Calculated properties

amorphous InGaZnO4 of low density (5.24 g/cm³), In atom (bonded to 5 O; 2.89 Å from the defect) at an O vacancy holding two H (charge +2; as one H on metal and a hydroxyl; the missing O was bonded to 2 Ga and 1 Zn; nearest metals Ga at 1.9 Å, Ga at 1.9 Å, Zn at 2.6 Å, In at 3.6 Å and Ga at 3.8 Å) / HSE06 on r²SCAN geometries (remark: such values missed their lab check, which had only other elements; a learned potential made the glass; the sign means little, as η is near 1) / quadrupole coupling constant C_Q of ¹¹⁵In 303 MHz